Cu<sub>3</sub>OF<sub>5</sub> (P-1, #2) by r²SCAN → volume 11.0 Å³ per atom
InAg<sub>2</sub>Se<sub>3</sub> (Fdd2, #43) by HSE06 → calculated band gap 0.00 eV
RbCrUO<sub>9</sub>N (P2<sub>1</sub>/c, #14) by r²SCAN → formation energy -1.97 eV per atom
ScHfCoRu (F-43m) by r²SCAN → unscreened plasma energy of free electrons 4.10 eV, lowest plasmon 13.69 eV, sunlight absorbed by an opaque piece 48 %, daylight through a 10 nm film 22 %, mean interband ε2 from 800 to 2500 nm 26
Zr<sub>3</sub>AlN<sub>2</sub> (P6<sub>3</sub>/mmc, #194) by r²SCAN → elastic constant (C11) 345 GPa, elastic constant (C12) 90.3 GPa, elastic constant (C13) 107 GPa, elastic constant (C33) 299 GPa, elastic constant (C44) 131 GPa
CoZnCs<sub>6</sub>O<sub>5</sub> (Cm, #8) by r2SCAN+U+rVV10 shifted to the HSE06 gap → onset of direct absorption at 1 per μm 3.11 eV, calculated onset above band gap 0.46 eV, onset of direct absorption at 10 per μm 4.01 eV, direct absorption at 589 nm 0.00 per μm, efficiency of an ideal solar cell 0.5 μm thick by direct absorption 3.3 %
HgBr<sub>2</sub>·H<sub>2</sub>O (Cmc2<sub>1</sub>, #36) by r2SCAN+rVV10 → nearest neighbours (O–H) 0.97 Å, nearest neighbours (H–Br) 2.43 Å, nearest neighbours (Hg–Br) 2.44 Å
Ga<sub>2</sub>Pd<sub>8</sub>Se (C2/m, #12) by r²SCAN → states at the Fermi level 0.39 per eV per atom